SiO2 (amorphous, surface OH: 4.1 nm⁻²), band of the rock of CH2 bonded to C and Si (mixed with the rock of CH3 bonded to C; one mode per cell) at the reacting site after the step O-H* + Si(nPr)Cl3 → O-Si(nPr)Cl2* + HCl, 1.5 nm² cell; r2SCAN+rVV10 (remark: one small patch, and a learned potential made the glass; the product may have lower forms); contrib. of named motion to band: 29 %
hydroxylated m-HfO2(-111) with 2.3 terminal and 2.3 bridging OH groups per nm², band of the bend of OH bonded to two Hf (mixed with the skeletal bend at OH bonded to two Hf; symmetric Hf-O stretch of OH bonded to two Hf; the 5th highest in wavenumber of 5 such; 2 modes per cell) at the reacting site after the step O-H* + HfCl4 → O-HfCl3* + HCl, 1.3 nm² cell; r2SCAN+rVV10 (remark: the product may have lower forms; less sure, as it couples to atoms that were held); contrib. of named motion to band: 41 %
AlN(0001), with NH2 on three in four of the top Al atoms and NH3 on the rest, band of the torsion of NH2 bonded to Al (mixed with the wag of NH2 bonded to Al; the lower in wavenumber of 2 such; one mode per cell), 1.0 nm² cell; r2SCAN+rVV10 (remark: the slab has an unscreened polarization field); contrib. of named motion to band: 57 %
H:Si(001)-2×1, band of the bend of GeH bonded to B, Ge and two Si (2 modes per cell) at the reacting site after the step BH3(g) + H* → BH2* + H2(g) (at a surface Ge atom next to Ge), 2.4 nm² cell; r2SCAN+rVV10 (remark: the product may have lower forms); contrib. of named motion to band: 69 %
β-Si3N4(0001) with 6.0 NH2 and 6.0 NH per nm², band of the antisymmetric deformation of CH3 bonded to C (mixed with the antisymmetric deformation of CH3 bonded to N; scissor of CH2 bonded to C and N; 7 modes per cell) at the reacting site after the step N-H* + Hf(NEtMe)4 → N-Hf(NEtMe)3* + HNEtMe, 1.5 nm² cell; r2SCAN+rVV10 (remark: the product may have lower forms); contrib. of named motion to band: 61 %
(0001) facet of hexagonal wurtzite ZnO hydroxylated to 5.6 bridging OH sites per nm², band of the skeletal bend at Mo bonded to Cl and four O (mixed with the Zn-O stretch of OH bonded to Mo and Zn; the lower in wavenumber of 2 such; one mode per cell) at the reacting site after the step O-H* + MoO2Cl2 → O-MoO2Cl* + HCl, 1.1 nm² cell; r2SCAN+rVV10 (remark: the slab has an unscreened polarization field; the product may have lower forms); contrib. of named motion to band: 51 %
clean Cu(111) surface, band of the skeletal bend at CH bonded to two C (mixed with the bend of CH bonded to two C and Cu; C-C stretch of CH bonded to two C; the 2nd highest in wavenumber of 5 such; one mode per cell) at the reacting site after the step aniline → NHPh* + H* (aniline dissociates at a bond to H), 0.9 nm² cell; r2SCAN+rVV10 (remark: the product may have lower forms); contrib. of named motion to band: 22 %
fluorinated monoclinic ZrO2(-111), with 18.0 F per nm², band of the Zr-F stretch of F bonded to two Zr (mixed with the antisymmetric Zr-F stretch of F bonded to three Zr; skeletal bend at Zr bonded to five F and three O; 6 modes per cell), 1.3 nm² cell; r2SCAN+rVV10 (remark: less sure, as it couples to atoms that were held); contrib. of named motion to band: 49 %
hydroxyl-terminated α-Al2O3(0001) (15.3 μ-OH/nm²), band of the twist of SiH2 bonded to Cl and O (mixed with the bend of OH bonded to two Al; one mode per cell) at the reacting site after the step O-H* + SiH2Cl2 → O-SiH2Cl* + HCl, 1.4 nm² cell; r2SCAN+rVV10 (remark: the product may have lower forms); contrib. of named motion to band: 53 %
Ge(100)-(2×1):H with one H bonded to each Ge of every dimer, band of the umbrella of CH3 bonded to C (mixed with the wag of CH2 bonded to C and N; 3 modes per cell) at the reacting site after the step Ge-H* + Hf(NEtMe)4 → Ge-Hf(NEtMe)3* + HNEtMe, 1.3 nm² cell; r2SCAN+rVV10 (remark: the product may have lower forms); contrib. of named motion to band: 61 %
bare Mo(110), band of the up-and-down vibration of H bonded to three Mo (mixed with the in-plane vibration of H bonded to three Mo; one mode per cell) at the reacting site after the step NH3 → NH2* + H* (NH3 dissociates at a bond to H), 1.1 nm² cell; r2SCAN+rVV10 (remark: the product may have lower forms); contrib. of named motion to band: 66 %